marcasite-type RuTe2 (Pnnm), temperature: 300; Boltzmann equation in PET-OMAD (on a structure that the potential relaxed and DFT didn't); phonon mean free path at which the normalized cumulative κ_L reaches 0.5 (BTE with an MLFF, T = 300 K): 66.7 nm